rhombohedral Cs₅AuAs₂ in R3̄m was studied in SOGGA11, where its volume equals 51 Å³ per atom. Within rVV10, the neutral point defect V_S (site 2 of 4) in triclinic AuAsS₄ in P1̄ (36-atom host supercell, chemical potentials taken from the elemental phases) is found to have a defect formation energy of 1.0 eV. Within rev-vdW-DF2, a two-dimensional (2D) nanosheet of monoclinic SbSe in C2/m (1-layer-thick film) is found to have a density of states within about 0.2 eV of the Fermi level of 0.022 states/eV per atom. The (112̄0) facet of trigonal ordered Mg₀.₅Cd₀.₂₅Hg₀.₂₅Te in P3m1 (thickness t = 4.6 Å) was studied in r2SCAN meta-GGA, where its ionization potential equals 5.8 eV.